First-principles data

crystal	space group	theory	remark	mixing enthalpy with respect to P6222 ZrGe₂ and P6222 TaGe₂ [meV/atom]
Zr₂TaGe₆	C222, #21	TPSS	doubtful: it includes the strain energy of another functional's geometry	-9.624